1. GaAs, vacancy on the gallium sublattice, charge 0, spin 3/2, about C3v symmetry, nucleus: As with 4 Ga at 2.45 to 2.47 Å, 4.02 Å from the atom with the most spin, mean of 3 alike: HSE06 atomic spin population (Voronoi partitioning) 0.041 electrons, integrated s spin density inside the atomic PAW sphere 0.002 electrons, l = 1 component of the spin population in the atom's PAW sphere 0.023 electrons
2. a-HfO<sub>2</sub> with an OH site density of 6.7 sites/nm², HfCl4 adsorbed on a full inhibitor layer of acetic acid (bound by AcOH + OH* → C2H3O2* + H2O; 6.7 per nm²), less one molecule per cell,, 1.19 nm² cell: r²SCAN+rVV10 (remark: one patch of a glass that a learned potential made) shortest Cl–H distance between the molecule and the surface (Cl in the molecule, H in the surface) 2.47 angstrom, d<sub>min</sub>(Hf_molecule–O_inhibitor) 2.06 angstrom, vertical position of the precursor's Hf atom relative to the topmost non-hydrogen atom of the unperturbed layer, positive above 0.2 angstrom, q<sub>Bader</sub> of the adsorbed molecule -0.10 e
3. dehydrated amorphous SiO<sub>2</sub> with strained, exposed Si sites and 1.4 free OH/nm², F atom (bonded to Si of the surface) of reacted SiF4 (split into F3Si (on O) and F (on Si)), coverage 0.69 per nm²: HSE06 ΔSCF on r²SCAN+rVV10 geometries (remark: its lab check passed, but had no case like this; one small patch, and a learned potential made the glass; the surface is metastable, as it has a lower form; other products may be lower) F 1s binding energy (referenced to the vacuum level of the adsorbate-free surface, calibrated to one measured line) 692.73 eV
4. the gas-phase dissociative ionization e⁻ + AuMe(C2H4) → Au(C2H4)⁺ + CH3 + 2 e⁻: PBE0-D3(BJ)//ωB97X-D3(BJ) (remark: not checked against measurements) thermodynamic threshold energy at 0 K 10.02 eV
5. TaN [P-6m2], WC-type structure, under a constant hydrostatic tension of 2 GPa, in tension along [0001], other stresses relaxed, stress and strain counted from the hydrostatic state: r²SCAN length of the most stretched Ta–N bond at 12.5% tensile strain 2.334 angstrom, length of the most stretched Ta–N bond at 15% tensile strain 2.357 angstrom
6. 3C-SiC [F-43m], Pb on C's site, neutral: r²SCAN + T-matrix and Boltzmann transport (remark: this method missed its lab check) lattice thermal conductivity κ<sub>L</sub> (300 K, 1e17 defects/cm³) 500 W m⁻¹ K⁻¹, lattice component of the thermal conductivity at 300 K with 1 × 10¹⁸ defects per cm³ 474 W m⁻¹ K⁻¹, κ<sub>L</sub> at 300 K with 1 × 10¹⁹ defects/cm³ 360 W m⁻¹ K⁻¹, κ<sub>latt</sub>(300 K) at a defect concentration of 1×10²⁰ cm⁻³ 151 W m⁻¹ K⁻¹
7. substitutional N at a top-layer Al site of the Al-terminated RuAl(100) surface, N relaxes off the site: RPBE on rescaled rev-vdW-DF2 geometries (remark: the same calculation in rev-vdW-DF2 missed its lab check on pure metals) formation energy of substitutional N at the Al site relative to NH<sub>3</sub>(g) − 3/2 H<sub>2</sub>(g) and Al(s) 3.11 eV, segregation energy relative to the equivalent site 5.8 Å below the surface (negative if this site is favored) -1.85 eV
8. amorphous InGaZnO4 of low density (5.24 g/cm³), O atom (neighbours Ga at 1.85 Å (which has 4 O), Zn at 1.91 Å (3 O), Zn at 2.06 Å (4 O), Zn at 2.08 Å (3 O); 3.04 Å from the defect) at an O vacancy (charge 0; the missing O was bonded to 1 Ga and 3 Zn; nearest metals Ga at 1.6 Å, Zn at 1.7 Å, Zn at 2.5 Å, Zn at 2.6 Å and Zn at 3.7 Å): r²SCAN with half a core hole (remark: such values missed their lab check; a learned potential made the glass) shift in the O K-edge absorption threshold with respect to the same atom without the defect -0.09 eV, change in oxygen K-edge X-ray absorption centroid energy from that of the same atom without the defect 0.03 eV